Computed values

| Crystal | System | Theory | Remark | Transition-state energy (relative to the free gas and the empty glass) [eV] | Activation barrier (from the molecule's lowest state beside the bond) [eV] |
|---|---|---|---|---|---|
| borophosphosilicate glass with a 3:2:14 molar ratio of boron to phosphorus to silicon (model composition Si28B6P4O75) | reaction B-O + H2S → B-SH + H-O of one molecule with one B-O bond, single site picked for low TS energy, d(B–O) = 1.37 Å, attacked B coordination 3 O, leaving O coordination 1 B + 1 Si, ∠B–O–Si = 118° | PBE0-D3(BJ) on r2SCAN+rVV10 geometries | barely checked against measurements; the glass is a bond-switching model; probably about 0.2 eV too low, to judge by coupled cluster on molecules; the attacked bond doesn't fully break; a higher saddle may lie on the way | 1.00 | 1.51 |
| SiO2 (amorphous, densified) | reaction Si-O + NH3 → Si-NH2 + H-O of one molecule with one Si-O bond, one representative site, d(Si–O) = 1.61 Å, ∠Si–O–Si = 148°, attacked Si bound to 4 O, leaving O to 2 Si | rev-vdW-DF2 on r2SCAN+rVV10 geometries | barely checked against measurements; the glass is a bond-switching model; probably about 0.2 eV too low, to judge by coupled cluster on molecules; a higher saddle may lie on the way | 2.19 | 2.26 |